Simulation summary

Task: estimate the RPBE result for W substituting for Rh at the Σ5 (310)[001] symmetric tilt grain boundary in RhAl with the CsCl structure (one solute atom per 0.84 nm²) (remark: not checked against measurements).
Answer: segregation energy from a substitutional site in bulk RhAl (negative if bound) (most stable site) -0.71 eV